NaTi2TaN4 (P63/mmc)
functional: r²SCAN
formation energy: -1.50 eV/atom

K2GaAlTe4 (I-42m)
functional: r2SCAN+rVV10
formation energy: -0.89 eV/atom

CsInO2 (R-3m)
functional: r²SCAN
formation energy: -1.63 eV/atom

TiTcSb (F-43m)
functional: r²SCAN
formation energy: -0.16 eV/atom